Crystal & Space group & System & Functional & Remark & Result & observed \\
\hline
gallium oxide & Ia-3, No. 206 & - & HSE06 & - & calculated smallest direct gap 4.440 eV & Ga2O3 (β, C2/m): smallest direct gap 4.9 eV (ARPES) \\
CdBeO$_2$ & P-4m2, No. 115 & - & HSE06 & - & calculated smallest direct gap 2.468 eV; energy relative to the Pmn21 structure 93.77 meV/atom & - \\
TiNBr & Pmmn & on the lattice of HfNBr & HSE06+D3(BJ) & - & calculated smallest direct gap 1.393 eV & - \\
SnSi$_2$ & C2/m, No. 12 & fixed GeSi$_2$ cell & r2SCAN & doubtful: the gap is so narrow that the bands may be crossed or inverted & calculated smallest direct gap 0.549 eV & - \\